At the PBEsol level, AlGaSi₄Y₄ (C2/m) shows an E_form of -0.79 eV atom⁻¹.